Computed values

niobium-doped SnO₂ (space group P42/mnm) with 4.17% of the tin substituted (1.1×10²¹ dopant atoms/cm³), without spin-orbit coupling, periodic arrangement of neutral dopant atoms, undoped bulk r2SCAN cell dimensions; LAK on r²SCAN geometries (remark: not checked against measurements; dopant states pin the Fermi level, so the carrier count is an estimate); shift of the valence band edge on doping (aligned at the host's cores): -0.006 eV; spectral weight kept by the valence band edge: 100 %; share of the valence band edge on Nb: 0.0 %; spin splitting of the valence band edge (minority minus majority): -0.002 eV; shift of the conduction band edge on doping (aligned at the host's cores): 0.145 eV; spectral weight kept by the conduction band edge: 91 %